DFT results

LAK on r2SCAN geometries predicts that an O atom (bonded to 2 In and 2 Zn; 2.74 Å from the defect) at an O vacancy holding two H (charge +2; as one H on metal and a hydroxyl; the missing O was bonded to 2 In and 2 Zn; nearest metals Zn at 1.9 Å, In at 2.2 Å, In at 2.2 Å, Zn at 2.6 Å and Zn at 3.5 Å) in In-Ga-Zn oxide (amorphous, 2:1:1 metal atomic ratio) (remark: such values missed their lab check; a learned potential made the glass) has a ¹⁷O quadrupolar coupling constant C_Q of 1.98 MHz.
HSE06 on r2SCAN geometries predicts that an O atom (bonded to 2 Ga and 1 Zn; 3.35 Å from the defect) at interstitial H (charge -1; as a hydroxyl; nearest metals Ga at 2.4 Å, In at 2.5 Å, Zn at 2.6 Å, In at 2.6 Å and Ga at 3.5 Å) in a-InGaZnO₄ (cooling rate 3 K/ps) (remark: such values missed their lab check; a learned potential made the glass; metals trap two of the electrons, and in HSE06 such forms are almost never as stable as charge +1; includes a lasting rearrangement of the glass) has a ¹⁷O quadrupolar coupling constant C_Q of 4.15 MHz.
r²SCAN predicts that an O atom (bonded to 1 In and 2 Ga at 1.88 to 2.12 Å) in In-Ga-Zn oxide (amorphous, 2:2:1 metal atomic ratio) (defect-free quenched configuration #7) (remark: such values missed their lab check; a learned potential made the glass) has a ¹⁷O quadrupolar coupling constant C_Q of 5.27 MHz and an EFG tensor asymmetry of 0.16.
LAK on r2SCAN geometries predicts that an O atom (of a hydroxyl; neighbours Zn at 2.02 Å (which has 4 O), In at 2.24 Å (5 O); H at 0.985 Å; 0.98 Å from the defect) at interstitial H (charge -1; as a hydroxyl; nearest metals Zn at 2.4 Å, Zn at 2.4 Å, Zn at 2.6 Å, In at 2.6 Å and In at 2.7 Å) in amorphous In-Ga-Zn oxide (In:Ga:Zn = 3:1:2) (remark: such values missed their lab check; a learned potential made the glass; it may ionize in a larger cell; metals trap two of the electrons, and in HSE06 such forms are almost never as stable as charge +1; the sign means little, as η is near 1) has a ¹⁷O quadrupolar coupling constant C_Q of -5.38 MHz and an EFG tensor asymmetry of 0.78.
r²SCAN predicts that an O atom (bonded to 2 In and 2 Zn; 3.42 Å from the defect) at interstitial H (charge -1; as a hydroxyl; nearest metals In at 2.6 Å, Zn at 2.7 Å, In at 2.8 Å, Zn at 2.8 Å and Zn at 2.9 Å) in amorphous indium zinc oxide with an atomic In:Zn ratio of 1:2 (remark: such values missed their lab check; a learned potential made the glass; metals trap two of the electrons, and in HSE06 such forms are almost never as stable as charge +1; includes a lasting rearrangement of the glass) has a ¹⁷O quadrupolar coupling constant C_Q of 1.98 MHz and an EFG tensor asymmetry of 0.26.
r²SCAN gives an O atom (bonded to 4 In; 3.58 Å from the defect) at an O vacancy holding one H (charge +1; as H on metal; the missing O was bonded to 2 In and 2 Zn; nearest metals Zn at 2.0 Å, In at 2.1 Å, In at 2.4 Å, Zn at 2.6 Å and Zn at 3.1 Å) in In-Ga-Zn oxide (amorphous, 3:1:1 metal atomic ratio) (remark: such values missed their lab check; a learned potential made the glass) a ¹⁷O quadrupolar coupling constant C_Q of 1.85 MHz and an EFG tensor asymmetry of 0.38.
r²SCAN predicts that an O atom (bonded to 3 Ga; 3.30 Å from the defect) at interstitial H (charge -1; as H on metal; nearest metals Ga at 1.8 Å, In at 1.9 Å, In at 2.7 Å, Ga at 2.9 Å and Ga at 3.4 Å) in amorphous In-Ga oxide (In:Ga = 1:2) (remark: such values missed their lab check; a learned potential made the glass; usually not the lowest form at this charge) has a ¹⁷O quadrupolar coupling constant C_Q of 6.41 MHz and an EFG tensor asymmetry of 0.33.
LAK on r2SCAN geometries gives an O atom (bonded to 1 In and 3 Zn; 3.57 Å from the defect) at an O vacancy holding two H (charge +2; as one H on metal and a hydroxyl; the missing O was bonded to 2 In and 1 Ga; nearest metals Ga at 1.7 Å, In at 2.1 Å, Zn at 3.2 Å, In at 3.3 Å and Zn at 3.4 Å) in In-Ga-Zn oxide (amorphous, 5:1:6 metal atomic ratio) (remark: such values missed their lab check; a learned potential made the glass) a ¹⁷O quadrupolar coupling constant C_Q of 1.79 MHz.
r2SCAN with semicore states gives an O atom (bonded to 1 In, 1 Ga and 2 Zn at 1.86 to 2.26 Å) in In-Ga-Zn oxide (amorphous, 1:1:2 metal atomic ratio) (defect-free quenched configuration #1) (remark: such values missed their lab check; a learned potential made the glass) a ¹⁷O quadrupolar coupling constant C_Q of 1.80 MHz.
r2SCAN with semicore states predicts that an O atom (bonded to 1 Ga and 3 Zn at 1.92 to 2.24 Å) in In-Ga-Zn oxide (amorphous, 1:1:4 metal atomic ratio) (defect-free quenched configuration #1) (remark: such values missed their lab check; a learned potential made the glass) has a ¹⁷O quadrupolar coupling constant C_Q of 1.69 MHz.
HSE06 on r2SCAN geometries predicts that an O atom (neighbours Ga at 1.83 Å (which has 4 O), In at 2.11 Å (6 O), In at 2.12 Å (5 O); 2.74 Å from the defect) at an O vacancy holding one H (charge +1; as H on metal; the missing O was bonded to 2 In and 1 Ga; nearest metals Ga at 1.7 Å, In at 2.1 Å, In at 2.8 Å, Ga at 3.1 Å and Ga at 3.2 Å) in amorphous indium gallium oxide with an atomic In:Ga ratio of 1:1 (remark: such values missed their lab check; a learned potential made the glass; the sign means little, as η is near 1) has a ¹⁷O quadrupolar coupling constant C_Q of -5.29 MHz and an EFG tensor asymmetry of 0.96.
LAK on r2SCAN geometries predicts that an O atom (bonded to 3 In and 1 Ga at 1.89 to 2.31 Å) in In-Ga-Zn oxide (amorphous, 10:1:1 metal atomic ratio) (defect-free quenched configuration #3) (remark: such values missed their lab check; a learned potential made the glass; the sign means little, as η is near 1) has a ¹⁷O quadrupolar coupling constant C_Q of -2.12 MHz.